First-principles data

[PBE+D3(BJ)] Ta2PdS6 (C2/m), two-dimensional structure, 1 layer: mean distance to the nearest neighbour = 2.405 Å, height between the outermost atoms = 3.678 Å, lattice constant a = 3.249 Å, lattice constant b = 18.11 Å